{"compound": "few-layer WS2 (N = 5, stacking order AbA BcB AbA BcB AbA)", "system": "site order: bottom to top, uppercase = anion", "method": "HSE06 on r2SCAN+rVV10 geometries", "remark": "not checked against measurements", "mean electrostatic potential at layer 2's atoms minus layer 1's (from the bottom) [mV]": -41.2, "mean electrostatic potential at layer 3's atoms minus layer 2's (from the bottom) [mV]": 48.8, "mean electrostatic potential at layer 4's atoms minus layer 3's (from the bottom) [mV]": -48.8, "mean electrostatic potential at layer 5's atoms minus layer 4's (from the bottom) [mV]": 41.2}
{"compound": "5-layer stack of BN in Ab Bc Ca Ac Ba stacking", "system": "site order: bottom to top, uppercase = anion", "method": "r2SCAN+rVV10", "remark": "not checked against measurements", "mean electrostatic potential at layer 2's atoms minus layer 1's (from the bottom) [mV]": 143.0, "electron transfer upward from layer 1 to layer 2 [×10¹² cm⁻²]": -3.27, "mean electrostatic potential at layer 3's atoms minus layer 2's (from the bottom) [mV]": 125.1, "electron transfer upward from layer 2 to layer 3 [×10¹² cm⁻²]": -3.24, "mean electrostatic potential at layer 4's atoms minus layer 3's (from the bottom) [mV]": -1.8, "electron transfer upward from layer 3 to layer 4 [×10¹² cm⁻²]": 0.01}
{"compound": "few-layer MoS2 (5 layers, AbA BaB AcA BaB AbA stacking order)", "system": "site order: bottom to top, uppercase = anion", "method": "r2SCAN+rVV10", "remark": "not checked against measurements", "mean electrostatic potential at layer 2's atoms minus layer 1's (from the bottom) [mV]": 7.7, "electron transfer upward from layer 1 to layer 2 [×10¹² cm⁻²]": -0.10, "mean electrostatic potential at layer 3's atoms minus layer 2's (from the bottom) [mV]": -54.1, "electron transfer upward from layer 2 to layer 3 [×10¹² cm⁻²]": 1.78, "mean electrostatic potential at layer 4's atoms minus layer 3's (from the bottom) [mV]": 54.1, "electron transfer upward from layer 3 to layer 4 [×10¹² cm⁻²]": -1.78}
{"compound": "3-layer stack of α-In2Se3 (fourfold side down) in AbBcA BcCaB CaAbC stacking", "system": "site order: bottom to top, uppercase = anion", "method": "r2SCAN+rVV10", "remark": "not checked against measurements; rough, as the gap is nearly or fully closed", "mean electrostatic potential at layer 2's atoms minus layer 1's (from the bottom) [mV]": -861.8, "electron transfer upward from layer 1 to layer 2 [×10¹² cm⁻²]": -11.37, "mean electrostatic potential at layer 3's atoms minus layer 2's (from the bottom) [mV]": -840.3, "electron transfer upward from layer 2 to layer 3 [×10¹² cm⁻²]": -12.06}